Calculated properties

a-SiO2 slab with 4.1 surface OH per nm², reaction O-H* + Hf(NMe2)4 → O-Hf(NMe2)3* + HNMe2 (Hf(NMe2)4 = tetrakis(dimethylamido)hafnium) at a full inhibitor layer of benzotriazole (bound by benzotriazole + OH* → C6H4N3* + H2O; 2.1 per nm²), less one molecule per cell,, in-plane cell area 1.45 nm²
functional: ωB97M-V//r2SCAN+rVV10
remark: not checked against measurements; one patch of a glass that a learned potential made; the reference layer relaxed to a lower form; the slab has a lower form
energy of the transition state with respect to the separated reactants: -0.74 eV
activation barrier from the adsorbed state: 0.35 eV
reaction energy to the adsorbed products, relative to the separated reactants: -2.56 eV
E(separated products) − E(separated reactants): -1.61 eV